Simulation summary

We ran r2SCAN+rVV10 on NbCl$_{5}$/Co(0001), clean surface (coverage 1.19 per nm², intact) and found that its net Bader charge of the adsorbate is -1.15 e, its adsorbate-induced work function change is 0.50 eV and its absolute Hirshfeld spin moment of the adsorbate is 1.25 μ_B.
When the MoO(N(CH$_{3}$)$_{2}$) adsorbate on Mo(110) is calculated with rev-vdW-DF2, the net Bader charge of the adsorbate is -1.11 e, the work function change upon adsorption at one adsorbate per 1.12 nm² is -0.78 eV and the ω$_{max}$ of the adsorbate (harmonic) is 2996 cm⁻¹.
When Ti(CH3CH(CH3)O)(CH3C(CH3)O) adsorbed on Si/Ti-terminated Ti5Si3(0001) is calculated with rev-vdW-DF2 (remark: the program warned about an electronic state), the net Bader charge of the adsorbate is -0.48 e, the work function change upon adsorption at one adsorbate per 1.44 nm² is -1.05 eV and the ω$_{max}$ of the adsorbate (harmonic) is 3036 cm⁻¹.
When Co(CH$_{3}$CH(CH$_{3}$)NCHCNCH(CH$_{3}$)CH$_{3}$) adsorbed on Si-terminated CoSi$_{2}$(111) is calculated with rev-vdW-DF2, the net Bader charge of the adsorbate is -1.24 e, the work function change upon adsorption at one adsorbate per 1.49 nm² is -1.21 eV and the ω$_{max}$ of the adsorbate (harmonic) is 3041 cm⁻¹.
We ran rev-vdW-DF2 on CHCHCHCHCHC/Rh(111) and found that its net Bader charge of the adsorbate is -0.57 e, its work function change upon adsorption at one adsorbate per 1.01 nm² is -0.89 eV and its ω$_{max}$ of the adsorbate (harmonic) is 3033 cm⁻¹.
We ran rev-vdW-DF2 on the HCl adsorbate on the Si termination of TiSi$_{2}$(111) (C54 structure) with an existing chlorine adlayer of 7.3 atoms nm⁻² (1.36 nm² cell) (remark: the surface itself rearranges; the layer rearranges into a lower form than its reference; the layer has a lower arrangement that the search missed; may include a further rebuilding of the surface) and found that its net Bader charge of the adsorbate is 0.00 e, its change in work function due to adsorption is 0.00 eV and its ω$_{max}$ of the adsorbate (harmonic) is 2660 cm⁻¹.
When CH$_{3}$O* on Si-terminated TaSi$_{2}$(10$\bar{1}$2) is calculated with rev-vdW-DF2, the net Bader charge of the adsorbate is -0.80 e, the work function change upon adsorption at one adsorbate per 1.53 nm² is -0.45 eV and the ω$_{max}$ of the adsorbate (harmonic) is 3039 cm⁻¹.
When TiCp(OMe)3 adsorbed on bare Cu(111) (coverage 1.14 per nm², intact) is calculated with r2SCAN+rVV10, the net Bader charge of the adsorbate is -0.11 e and the adsorbate-induced work function change is -1.39 eV.